Relaxed structures from a DFT study of interstitial Ru at the 90° Shockley partial in Si (Fd-3m)

They can include metastable forms and reference structures, such as a clean host or a free molecule. Learned potentials proposed many of the starting structures, and made any amorphous part.

The host after the guest has left (Si576), relaxed in r2SCAN:
576
Lattice="18.8602 -18.9094 0.0129 21.0645 18.9094 -0.0214 0 0 15.3992" pbc="T T T"
Si 21.735 -12.987 0.01
Si 17.292 -12.202 0.006
Si 23.92 -12.156 0.015
Si 10.551 -9.865 0.008
Si 17.266 -9.836 0.01
Si 23.903 -9.813 0.018
Si 19.493 -9.049 0.016
Si 19.533 -6.688 0.024
Si 26.141 -6.687 0.024
Si 15.078 -5.898 0.01
Si 21.764 -5.895 0.03
Si 28.356 -5.921 0.047
Si 15.178 -3.532 0.014
Si 21.88 -3.535 0.043
Si 17.456 -2.759 0.026
Si 24.122 -2.742 0.049
Si 3.355 -0.392 0.05
Si 17.757 -0.411 0.042
Si 24.525 -0.405 0.023
Si 20.005 0.392 0.046
Si 20.259 2.744 0.028
Si 27.04 2.7 0.009
Si 7.331 2.794 -0.004
Si 13.737 2.89 0.025
Si 22.504 3.544 0.033
Si 15.946 3.597 0.02
Si 29.366 5.831 0.024
Si 16.012 5.931 0.016
Si 22.613 5.904 0.017
Si 31.612 6.643 -0.013
Si 11.64 6.746 -0.006
Si 18.222 6.702 0.007
Si 24.854 6.687 0.02
Si 18.252 9.045 -0.008
Si 11.64 9.072 0.007
Si 24.889 9.054 0.003
Si 13.857 9.803 0.017
Si 20.455 9.849 -0.007
Si 27.123 9.84 0.006
Si 13.848 12.129 0.033
Si 27.102 12.214 -0.011
Si 28.414 -3.575 0.065
Si 30.635 -2.862 0.147
Si 7.619 0.429 0.058
Si 29.347 3.43 0.058
Si 13.343 0.607 0.273
Si 31.224 -0.614 0.563
Si 11.127 0.614 1.258
Si 33.43 -0.638 1.533
Si 11.723 -3.426 1.805
Si 37.754 0.407 1.826
Si 10.57 2.866 1.763
Si 16.315 -16.15 1.913
Si 18.516 -15.343 1.925
Si 18.419 -12.987 1.93
Si 25.022 -12.952 1.926
Si 13.899 -12.253 1.924
Si 20.628 -12.192 1.934
Si 13.897 -9.862 1.923
Si 20.605 -9.835 1.938
Si 27.19 -9.808 1.922
Si 16.137 -9.062 1.937
Si 29.404 -9.075 1.947
Si 9.43 -9.041 1.934
Si 22.815 -9.029 1.946
Si 16.177 -6.686 1.946
Si 9.437 -6.636 1.923
Si 11.69 -5.826 1.866
Si 4.834 -3.529 1.932
Si 33.799 -2.927 1.863
Si 7.058 -2.703 1.947
Si 14.061 -2.705 1.915
Si 23.394 0.39 1.949
Si 16.963 2.75 1.949
Si 23.62 2.746 1.945
Si 4.07 2.765 1.922
Si 32.749 3.394 1.904
Si 19.188 3.544 1.949
Si 25.902 3.504 1.937
Si 6.221 3.613 1.902
Si 12.704 3.726 1.929
Si 32.728 5.806 1.907
Si 19.294 5.898 1.935
Si 25.98 5.88 1.933
Si 12.73 6.034 1.938
Si 14.947 6.727 1.94
Si 21.516 6.699 1.937
Si 28.237 6.652 1.946
Si 8.339 6.776 1.871
Si 28.26 9.045 1.927
Si 14.958 9.052 1.943
Si 21.554 9.058 1.923
Si 17.161 9.824 1.915
Si 23.777 9.852 1.924
Si 17.137 12.16 1.89
Si 23.756 12.216 1.911
Si 19.32 12.98 1.899
Si 25.979 13.014 1.915
Si 19.229 15.33 1.872
Si 21.409 16.144 1.885
Si 21.11 18.504 1.874
Si 22.859 -6.677 1.954
Si 29.41 -6.748 1.966
Si 31.626 -6.053 1.994
Si 18.427 -5.905 1.95
Si 25.079 -5.885 1.955
Si 31.643 -3.743 2.044
Si 18.539 -3.542 1.961
Si 25.192 -3.529 1.975
Si 20.796 -2.747 1.964
Si 27.421 -2.749 2.006
Si 14.528 -0.376 2.018
Si 21.098 -0.399 1.965
Si 4.473 0.418 1.982
Si 16.747 0.396 1.978
Si 30.421 2.661 2.041
Si 27.811 -0.41 2.056
Si 6.787 -0.337 2.096
Si 30.094 0.323 2.35
Si 11.233 -0.344 3.465
Si 34.362 0.31 3.52
Si 36.639 -0.424 3.689
Si 9.462 3.685 3.697
Si 19.642 -16.143 3.849
Si 15.05 -13.028 3.845
Si 12.773 -9.038 3.839
Si 12.795 -6.636 3.822
Si 34.865 -3.678 3.801
Si 8.312 -3.387 3.846
Si 3.657 -2.763 3.848
Si 10.661 -2.651 3.753
Si 1.097 0.406 3.817
Si 33.962 2.655 3.8
Si 13.68 2.779 3.835
Si 36.185 3.513 3.814
Si 9.446 6.009 3.77
Si 31.594 6.631 3.836
Si 18.24 9.03 3.846
Si 24.906 9.068 3.845
Si 20.446 9.835 3.847
Si 27.146 9.868 3.848
Si 20.418 12.19 3.831
Si 27.145 12.259 3.837
Si 16.048 12.904 3.824
Si 22.622 12.987 3.833
Si 22.522 15.343 3.817
Si 18.133 16.133 3.791
Si 21.829 -15.335 3.859
Si 21.737 -12.981 3.859
Si 17.277 -12.221 3.853
Si 23.93 -12.176 3.861
Si 10.545 -9.873 3.855
Si 17.262 -9.854 3.857
Si 23.908 -9.826 3.866
Si 19.49 -9.059 3.863
Si 26.11 -9.031 3.856
Si 19.536 -6.697 3.869
Si 26.141 -6.69 3.879
Si 15.057 -5.875 3.867
Si 21.765 -5.893 3.876
Si 28.355 -5.94 3.897
Si 8.323 -5.803 3.856
Si 28.425 -3.6 3.93
Si 15.134 -3.498 3.877
Si 21.886 -3.537 3.884
Si 17.429 -2.747 3.881
Si 24.124 -2.735 3.895
Si 3.33 -0.403 3.852
Si 17.726 -0.398 3.936
Si 24.426 -0.389 3.912
Si 13.429 0.422 3.909
Si 19.998 0.395 3.895
Si 20.268 2.747 3.871
Si 26.973 2.742 3.901
Si 7.289 2.894 3.853
Si 15.898 3.546 3.868
Si 22.516 3.545 3.865
Si 29.273 3.479 3.944
Si 15.991 5.897 3.865
Si 22.622 5.908 3.858
Si 29.336 5.859 3.895
Si 18.206 6.681 3.859
Si 24.866 6.694 3.854
Si 11.639 6.771 3.86
Si 11.64 9.09 3.868
Si 13.863 9.798 3.877
Si 13.859 12.116 3.9
Si 30.638 -2.9 3.998
Si 26.697 0.394 3.95
Si 7.701 0.605 4.114
Si 31.059 -0.621 4.388
Si 9.904 0.607 5.122
Si 33.31 -0.622 5.348
Si 37.686 0.385 5.648
Si 10.44 2.851 5.63
Si 11.714 -3.437 5.738
Si 33.764 -2.902 5.701
Si 32.717 3.373 5.746
Si 8.352 6.749 5.72
Si 19.221 15.336 5.731
Si 21.406 16.145 5.742
Si 21.095 18.506 5.714
Si 16.287 -16.166 5.754
Si 18.496 -15.359 5.771
Si 18.408 -12.999 5.779
Si 25.019 -12.942 5.798
Si 13.885 -12.265 5.765
Si 20.619 -12.201 5.784
Si 13.889 -9.872 5.761
Si 20.597 -9.842 5.789
Si 27.194 -9.828 5.771
Si 16.131 -9.074 5.777
Si 29.398 -9.069 5.803
Si 9.425 -9.048 5.781
Si 22.809 -9.037 5.789
Si 16.176 -6.699 5.78
Si 22.85 -6.683 5.8
Si 29.404 -6.748 5.822
Si 9.434 -6.647 5.778
Si 18.424 -5.916 5.789
Si 25.068 -5.887 5.803
Si 11.683 -5.835 5.76
Si 18.539 -3.555 5.793
Si 4.82 -3.548 5.765
Si 25.175 -3.533 5.824
Si 20.791 -2.753 5.801
Si 7.029 -2.707 5.761
Si 14.022 -2.7 5.824
Si 21.069 -0.402 5.808
Si 4.315 0.409 5.803
Si 23.306 0.41 5.806
Si 16.952 2.743 5.795
Si 4.073 2.774 5.771
Si 23.586 2.761 5.805
Si 19.185 3.535 5.792
Si 25.851 3.549 5.812
Si 6.23 3.632 5.796
Si 12.654 3.58 5.761
Si 32.711 5.79 5.751
Si 12.7 5.925 5.77
Si 19.293 5.893 5.785
Si 25.957 5.911 5.794
Si 14.915 6.684 5.791
Si 21.519 6.689 5.783
Si 28.213 6.678 5.808
Si 14.941 9.021 5.801
Si 21.554 9.049 5.772
Si 28.25 9.06 5.783
Si 17.149 9.802 5.774
Si 23.778 9.839 5.771
Si 17.131 12.141 5.758
Si 23.751 12.203 5.757
Si 19.312 12.98 5.753
Si 25.972 12.998 5.76
Si 31.62 -6.059 5.851
Si 31.629 -3.753 5.905
Si 27.402 -2.757 5.854
Si 6.525 -0.373 5.873
Si 27.726 -0.41 5.93
Si 16.592 0.401 5.86
Si 30.383 2.643 5.889
Si 14.267 -0.338 5.955
Si 30.014 0.305 6.24
Si 9.815 -0.373 7.308
Si 34.284 0.304 7.364
Si 36.575 -0.427 7.528
Si 10.413 -2.682 7.594
Si 33.94 2.653 7.645
Si 9.46 3.675 7.59
Si 9.438 5.998 7.647
Si 18.101 16.135 7.642
Si 19.631 -16.151 7.695
Si 21.82 -15.348 7.706
Si 15.038 -13.029 7.69
Si 21.732 -12.99 7.708
Si 17.266 -12.222 7.701
Si 23.917 -12.16 7.713
Si 10.542 -9.878 7.704
Si 17.251 -9.854 7.706
Si 23.898 -9.818 7.716
Si 12.777 -9.065 7.687
Si 19.48 -9.061 7.712
Si 26.104 -9.039 7.697
Si 12.815 -6.676 7.669
Si 19.52 -6.7 7.719
Si 26.13 -6.7 7.722
Si 8.261 -5.882 7.702
Si 15.071 -5.904 7.706
Si 21.749 -5.904 7.723
Si 28.342 -5.948 7.747
Si 34.822 -3.655 7.653
Si 8.188 -3.509 7.69
Si 15.174 -3.536 7.71
Si 21.857 -3.547 7.732
Si 3.681 -2.755 7.703
Si 17.45 -2.763 7.718
Si 24.087 -2.746 7.739
Si 17.745 -0.413 7.727
Si 1.077 0.396 7.694
Si 19.984 0.394 7.72
Si 20.253 2.745 7.724
Si 26.937 2.744 7.746
Si 7.335 2.792 7.697
Si 13.741 2.891 7.724
Si 22.498 3.548 7.731
Si 36.168 3.51 7.658
Si 15.952 3.596 7.718
Si 16.015 5.93 7.717
Si 22.61 5.906 7.717
Si 29.322 5.86 7.742
Si 31.583 6.624 7.684
Si 11.643 6.737 7.691
Si 18.226 6.702 7.711
Si 24.851 6.69 7.724
Si 18.251 9.047 7.704
Si 11.643 9.059 7.701
Si 24.888 9.054 7.706
Si 13.856 9.8 7.733
Si 20.457 9.846 7.696
Si 27.124 9.836 7.712
Si 20.425 12.202 7.682
Si 27.103 12.21 7.693
Si 16.028 12.921 7.674
Si 22.633 12.996 7.683
Si 22.538 15.354 7.669
Si 28.396 -3.61 7.779
Si 30.606 -2.905 7.85
Si 3.344 -0.397 7.76
Si 24.317 -0.393 7.75
Si 7.628 0.429 7.762
Si 26.551 0.404 7.758
Si 29.242 3.48 7.787
Si 13.841 12.126 7.765
Si 13.353 0.608 7.972
Si 30.97 -0.63 8.304
Si 11.136 0.614 8.958
Si 33.238 -0.597 9.231
Si 11.726 -3.427 9.504
Si 37.621 0.382 9.492
Si 10.574 2.865 9.462
Si 16.287 -16.162 9.592
Si 18.495 -15.357 9.613
Si 18.405 -12.999 9.622
Si 25.019 -12.957 9.623
Si 13.88 -12.271 9.618
Si 20.616 -12.204 9.629
Si 13.886 -9.875 9.619
Si 20.591 -9.848 9.634
Si 27.186 -9.818 9.618
Si 16.127 -9.072 9.634
Si 29.405 -9.1 9.639
Si 9.429 -9.045 9.633
Si 22.801 -9.045 9.642
Si 16.168 -6.695 9.642
Si 22.834 -6.694 9.648
Si 9.438 -6.639 9.621
Si 18.416 -5.914 9.646
Si 25.049 -5.91 9.647
Si 11.691 -5.828 9.564
Si 4.837 -3.531 9.632
Si 33.725 -2.875 9.566
Si 7.061 -2.704 9.646
Si 14.065 -2.705 9.615
Si 16.966 2.746 9.649
Si 4.07 2.762 9.619
Si 32.698 3.362 9.592
Si 6.221 3.61 9.6
Si 12.708 3.726 9.629
Si 32.702 5.783 9.599
Si 19.296 5.893 9.639
Si 12.732 6.033 9.639
Si 14.951 6.723 9.643
Si 21.518 6.697 9.642
Si 8.338 6.769 9.568
Si 28.257 9.047 9.642
Si 21.556 9.056 9.626
Si 17.156 9.836 9.626
Si 23.778 9.851 9.628
Si 17.124 12.178 9.612
Si 23.757 12.215 9.613
Si 19.309 12.991 9.6
Si 25.981 13.013 9.617
Si 19.209 15.344 9.574
Si 21.393 16.146 9.583
Si 21.025 18.498 9.556
Si 29.405 -6.782 9.655
Si 31.601 -6.027 9.719
Si 25.14 -3.558 9.662
Si 18.523 -3.55 9.657
Si 20.774 -2.755 9.658
Si 27.352 -2.783 9.694
Si 14.536 -0.377 9.719
Si 21.003 -0.399 9.671
Si 27.537 -0.418 9.69
Si 4.477 0.416 9.678
Si 16.757 0.392 9.68
Si 23.244 0.409 9.667
Si 30.343 2.632 9.724
Si 23.583 2.755 9.664
Si 19.191 3.539 9.653
Si 25.862 3.533 9.685
Si 25.964 5.899 9.656
Si 28.226 6.656 9.679
Si 14.96 9.047 9.651
Si 31.577 -3.704 9.787
Si 6.791 -0.337 9.796
Si 29.748 0.322 10.039
Si 11.239 -0.344 11.166
Si 34.225 0.33 11.254
Si 36.543 -0.421 11.402
Si 9.463 3.686 11.396
Si 19.63 -16.149 11.537
Si 15.053 -13.02 11.537
Si 17.278 -12.22 11.548
Si 12.775 -9.038 11.537
Si 12.795 -6.636 11.521
Si 34.809 -3.6 11.52
Si 8.315 -3.388 11.544
Si 3.655 -2.761 11.541
Si 10.665 -2.651 11.452
Si 3.314 -0.403 11.532
Si 1.07 0.401 11.482
Si 33.967 2.693 11.483
Si 13.681 2.779 11.537
Si 36.193 3.521 11.499
Si 9.446 6.01 11.47
Si 31.6 6.628 11.539
Si 18.241 9.027 11.545
Si 20.445 9.838 11.546
Si 20.416 12.195 11.526
Si 27.147 12.261 11.541
Si 16.019 12.961 11.533
Si 22.621 12.991 11.53
Si 22.52 15.347 11.51
Si 18.104 16.147 11.494
Si 21.818 -15.344 11.552
Si 21.725 -12.993 11.554
Si 23.918 -12.194 11.557
Si 10.545 -9.876 11.553
Si 17.259 -9.855 11.554
Si 23.888 -9.851 11.563
Si 19.485 -9.064 11.56
Si 26.087 -9.069 11.551
Si 19.524 -6.704 11.567
Si 26.095 -6.741 11.57
Si 28.309 -6.037 11.574
Si 15.059 -5.876 11.566
Si 21.749 -5.906 11.574
Si 8.326 -5.803 11.556
Si 28.328 -3.729 11.595
Si 21.855 -3.551 11.581
Si 15.134 -3.498 11.578
Si 24.081 -2.758 11.588
Si 17.43 -2.749 11.586
Si 24.282 -0.402 11.594
Si 13.436 0.421 11.612
Si 19.982 0.394 11.631
Si 26.496 0.376 11.596
Si 20.261 2.745 11.584
Si 26.968 2.707 11.615
Si 7.29 2.895 11.552
Si 15.9 3.541 11.569
Si 22.505 3.548 11.589
Si 29.346 5.823 11.614
Si 15.994 5.89 11.566
Si 22.619 5.911 11.569
Si 18.207 6.678 11.56
Si 24.861 6.702 11.575
Si 11.64 6.771 11.561
Si 11.639 9.09 11.57
Si 24.905 9.074 11.555
Si 13.86 9.804 11.578
Si 27.146 9.872 11.559
Si 13.849 12.125 11.603
Si 30.467 -2.878 11.722
Si 17.717 -0.399 11.655
Si 29.307 3.422 11.681
Si 7.707 0.606 11.811
Si 29.896 -0.63 12.233
Si 9.907 0.608 12.821
Si 27.717 -0.605 13.318
Si 33.43 -0.431 13.305
Si 37.698 0.394 13.321
Si 10.439 2.853 13.33
Si 16.292 -16.159 13.447
Si 11.715 -3.437 13.439
Si 33.712 -2.795 13.433
Si 8.352 6.751 13.42
Si 17.128 12.152 13.439
Si 19.311 12.986 13.446
Si 19.223 15.343 13.42
Si 21.408 16.15 13.433
Si 21.102 18.511 13.392
Si 18.5 -15.359 13.466
Si 18.407 -12.999 13.476
Si 25.017 -12.941 13.497
Si 13.938 -12.21 13.466
Si 20.617 -12.208 13.483
Si 20.588 -9.852 13.489
Si 13.916 -9.834 13.461
Si 27.194 -9.825 13.472
Si 16.152 -9.05 13.478
Si 22.797 -9.057 13.489
Si 29.4 -9.062 13.505
Si 9.43 -9.049 13.481
Si 16.188 -6.683 13.482
Si 22.825 -6.711 13.5
Si 29.403 -6.739 13.519
Si 9.437 -6.647 13.478
Si 31.612 -6.013 13.534
Si 18.434 -5.907 13.493
Si 25.036 -5.938 13.5
Si 11.685 -5.835 13.46
Si 25.103 -3.602 13.516
Si 4.819 -3.543 13.46
Si 18.546 -3.548 13.5
Si 27.312 -2.891 13.512
Si 20.799 -2.751 13.513
Si 7.03 -2.706 13.457
Si 14.024 -2.7 13.526
Si 21.086 -0.402 13.541
Si 4.31 0.41 13.485
Si 16.948 2.741 13.501
Si 4.068 2.774 13.466
Si 23.601 2.754 13.515
Si 19.18 3.533 13.5
Si 25.874 3.529 13.524
Si 32.854 3.505 13.453
Si 6.227 3.632 13.494
Si 12.653 3.583 13.463
Si 12.698 5.929 13.473
Si 19.292 5.89 13.486
Si 25.97 5.897 13.501
Si 32.781 5.879 13.457
Si 14.915 6.681 13.487
Si 21.514 6.692 13.489
Si 28.227 6.664 13.514
Si 14.943 9.017 13.493
Si 21.553 9.052 13.472
Si 28.257 9.052 13.485
Si 17.146 9.809 13.463
Si 23.775 9.846 13.475
Si 23.751 12.209 13.456
Si 25.971 13.004 13.459
Si 31.593 -3.69 13.581
Si 6.522 -0.372 13.561
Si 16.591 0.399 13.576
Si 23.333 0.402 13.556
Si 30.63 2.683 13.579
Si 14.267 -0.339 13.662
Si 31.263 0.379 13.809
Si 9.808 -0.373 15.006
Si 34.558 0.374 15.179
Si 34.838 -3.651 15.318
Si 10.41 -2.681 15.293
Si 36.756 -0.414 15.284
Si 9.457 3.678 15.289
Si 9.436 6.002 15.348
Si 18.126 16.13 15.342
Si 19.633 -16.147 15.395
Si 21.822 -15.344 15.405
Si 15.07 -12.998 15.396
Si 12.788 -9.054 15.39
Si 26.111 -9.028 15.399
Si 12.82 -6.668 15.372
Si 8.261 -5.881 15.401
Si 8.186 -3.507 15.388
Si 3.684 -2.751 15.398
Si 26.88 0.332 15.386
Si 1.095 0.402 15.378
Si 34.017 2.7 15.373
Si 36.224 3.546 15.371
Si 20.428 12.203 15.374
Si 16.037 12.924 15.356
Si 22.633 13 15.379
Si 22.542 15.358 15.363
